Simulation summary

- NbTi5C2N2 (C2): GFN1-xTB (tight binding) volume 10.6 Å³/atom
- In2AlBN4 (Pm): SevenNet-l3i5 (machine-learned potential) energy of formation -0.32 eV/atom